We ran DFT (r2SCAN) on FeNi9Si2 [P4/mmm] and found that its modulus of elasticity in shear is 114 GPa, its elastic modulus (E) is 294 GPa, its Poisson coefficient is 0.29, its mass density is 8.38 g/cm^3, its bulk modulus is 229 GPa and its elastic anisotropy (universal index) is 0.45.
We ran r2SCAN+rVV10 on Sn<sub>4</sub>As<sub>2</sub>P [I-42m, No. 121] and found that its phosphorus electric field gradient (V<sub>zz</sub>) is -3.61 ×10²¹ V/m² and its quadrupole asymmetry parameter for phosphorus is 0.00.